Calculated properties

We ran G0W0@ωB97X-D3(BJ)//ωB97X-D3(BJ) on gaseous SiMe2(OH)2 (name: dihydroxydimethylsilane) and found that its binding energy of occupied level 1 (counted from the highest, with levels of like energy grouped) is 10.9 eV, its binding energy of occupied level 2 (counted from the highest, with levels of like energy grouped) is 11.9 eV, its binding energy of occupied level 3 (counted from the highest, with levels of like energy grouped) is 12.0 eV, its binding energy of occupied level 4 (counted from the highest, with levels of like energy grouped) is 13.3 eV, its binding energy of occupied level 5 (counted from the highest, with levels of like energy grouped) is 13.4 eV and its binding energy of occupied level 6 (counted from the highest, with levels of like energy grouped) is 13.9 eV.
We ran PBEsol on r2SCAN+rVV10 geometries on (001)-oriented polar orthorhombic Hf<sub>0.5</sub>Zr<sub>0.5</sub>O<sub>2</sub> (space group Pca2_1) between short-circuited nitrogen-terminated TiN(111) electrodes (8 cation planes thick, ordered alloy, rock-salt TiN strained to fit the film, abrupt single-domain model, polarization counted from cubic fluorite, with 1/2 O removed for each outermost cation at its top interface, at the top electrode) (remark: the same calculation in r2SCAN+rVV10 missed its lab check; an electrode reconstructed; includes any change in the interface's bonding) and found that its change in the electron barrier on polarization switching (pointing away from the electrode minus toward it) is -0.25 eV.
We ran DFT-r2SCAN on Pd<sub>i</sub> migration in C<sub>2</sub>SiTi<sub>3</sub> [P6<sub>3</sub>/mmc] (remark: not checked against measurements) and found that its migration barrier (within the (001) plane) is 0.20 eV and its solution energy at the highest saddle (against bulk Pd) is 0.58 eV.
We ran G0W0@ωB97X-D3(BJ)//ωB97X-D3(BJ) on gaseous TeH(NiPr2) (name: (diisopropylamido)hydridotellurium) (remark: not checked against measurements) and found that its binding energy of occupied level 20 (counted from the highest, with levels of like energy grouped) is 23.3 eV, its binding energy of occupied level 21 (counted from the highest, with levels of like energy grouped) is 25.0 eV and its binding energy of occupied level 22 (counted from the highest, with levels of like energy grouped) is 27.6 eV.
When substitutional Cr on the Ti site (Cr<sub>Ti</sub>) in rutile O<sub>2</sub>Ti [P4<sub>2</sub>/mnm] (charge -1, spin 3/2, about D2h symmetry, nucleus: Cr with 6 O at 1.98 to 2.00 Å, part of the defect and with the most spin) is calculated with DFT-HSE06 (remark: transition-metal guests' couplings missed their lab check; the orbital term is left out, and may be large), the isotropic ⁵³Cr hyperfine coupling a is 30.6 MHz and the axial ⁵³Cr hyperfine coupling b (A∥ = a + 2b) is 0.92 MHz.
We ran LDA on r2SCAN+rVV10 geometries on a free-standing wurtzite (P6_3mc) ZnO(0001) slab with 7 cation layers (2×2 cell, with 2 × (OH⁻ added on the positive face and H⁺ added on the negative face), doped with 1 Ga for Zn and 1 N for O per 36 Å² cell, dopants in the outermost cation layer at the polarization's negative face) (remark: not checked against measurements; sensitive to the arrangement of H) and found that its change on doping in the vacuum-level step (polarization's positive face minus polarization's negative face) is 0.02 eV.
When substitutional Fe on the Li site (Fe<sub>Li</sub>) in ferroelectric LiO<sub>3</sub>Ta is calculated with r2SCAN with HSE06 band edges (remark: this method missed its lab check on levels), the zero phonon line (hole capture at charge +1) is 3.31 eV, the relaxation energy (hole capture at charge +1) is 0.94 eV, the mean phonon energy (hole capture at charge +1) is 69 meV, the lower bound on the Huang Rhys factor (hole capture at charge +1) is 13.6, the classical barrier to nonradiative capture (hole capture at charge +1) is 1.50 eV and the emission width at 300 K (hole capture at charge +1) is 0.64 eV.
When a shorted capacitor of polar (Pca21) Hf0.5Zr0.5O2 (001) between W(110) electrodes (8 cation planes thick, ordered alloy, bcc W strained to fit the film, single domain, polarization counted from cubic fluorite, with Ge in place of all the outermost cations at its top interface) is calculated with PBEsol on r2SCAN+rVV10 geometries (remark: not checked against measurements; an interface reacted; such voltages were far off in lab checks, mostly with the wrong sign), the built-in voltage (top electron barrier minus bottom, at zero displacement field) is 0.31 V.
We ran optB88-vdW on rev-vdW-DF2 geometries on an ordered monolayer of the carboxylic acid C12H25NO2 (R-COOH → RCOO* + ½ H2, R = 11-aminoundecyl) on clean Mo(110) (4.09 molecules/nm², 2 per cell) (remark: not checked against measurements; a carboxylate has bent over, and binds through its carbon too) and found that its reaction energy per molecule (from the uncoated surface and the gas, negative if favourable) is -3.67 eV.
We ran B3LYP-D4/C-PCM on the third intermediate in the aqueous cleavage of the Si-C bond of SiF3-C(SiH3)3 (a cluster model of SiC or SiCO) by F⁻ (3 further explicit waters, etchant at 1 mol/L, associative path; at this point: with the bond broken and a new group on the center) and found that its Si-C distance (bond to the leaving group) is 5.638 Å, its Si-O distance (new bond) is 1.833 Å and its angle between the new bond and the bond to the leaving group is 38 degrees.
We ran BEEF-vdW + harmonic transition-state theory on rescaled rev-vdW-DF2 geometries and vibrations on O penetration into stepped Ir(211) (5.5 at./nm² of adsorbed O (4 per simulation cell), weakest-bound atom migrating from the shallower (≤ 2.15 Å) to the deeper (2.15–4.3 Å) subsurface region, most stable site in each, others as surface spectators) (remark: not checked against measurements) and found that its log10 of the rate constant in s⁻¹ (200 °C) is -20.4, its log10 of the rate constant in s⁻¹ (300 °C) is -14.6 and its log10 of the rate constant in s⁻¹ (400 °C) is -10.4.
When a F interstitial (F<sub>i</sub>) in hexagonal La<sub>2</sub>O<sub>3</sub> [P-3m1] is calculated with DFT-HSE06 (remark: a lower state may be missing; r2SCAN misplaces the host's 4f levels; a charge may not be stable; the host's gap may be too narrow; the guest may have taken a host atom's site; this method missed its lab check), the transition level above valence band (+3/+2) is 0.11 eV.
We ran PBE0-D3(BJ)//ωB97X-D3(BJ) on the gas-phase oxidative addition of SiH<sub>2</sub>Cl<sub>2</sub> to the Rh amidinate Rh(Me-amd)(CO)<sub>2</sub> to give Rh(Me-amd)(SiH<sub>2</sub>Cl)Cl(CO)<sub>2</sub> (Me-amd: N,N'-dimethylacetamidinate) (remark: the same calculation in ωB97M-V missed its lab check on transition metals' reaction enthalpies; the path may end in a higher isomer of the product) and found that its reaction enthalpy at 298 K is 0.0 kJ/mol.
When one He atom in As<sub>2</sub>Se<sub>3</sub> glass (bottleneck geometry for a single cell: centre to nearest atom of the empty glass 2.47 Å, shortest guest–glass separation He···As 2.77 Å) is calculated with PBE0-D3(BJ) on r2SCAN+rVV10 geometries (remark: not checked against measurements; a learned potential made the glass), the barrier to permeation (highest point of the easiest path through the glass, relative to the free gas) is 0.26 eV and the barrier to diffusion (highest point of the easiest path through the glass, relative to the lowest site) is 0.28 eV.
When C on O's site in alpha-Al2O3 [R-3c] (net spin 1 μB at charge -1 and 0 μB at charge -2, in a metastable form at charge -1) is calculated with DFT-r2SCAN (remark: from an extrapolated curve; such barriers missed their lab check, and real ones can be far lower), the classical capture barrier from the configuration-coordinate curves (hole capture at charge -2) is 1.02 eV.
We ran r2SCAN ΔSCF on r2SCAN+rVV10 geometries on an N atom (bonded to 2 C, and to 2 Ta of the surface) of intact adsorbed pyridine on clean Ta(110) (surface coverage 0.81 nm⁻²) (remark: not checked against measurements) and found that its core-level N 1s binding-energy shift (relative to N bonded to 2 C in gaseous pyridine, after adding the adsorbate-free surface's work function) is -1.09 eV, its initial-state part of the N 1s shift (relative to N bonded to 2 C in gaseous pyridine, after adding the adsorbate-free surface's work function) is 2.14 eV and its final-state (screening) part of the N 1s shift (relative to N bonded to 2 C in gaseous pyridine, after adding the adsorbate-free surface's work function) is -3.23 eV.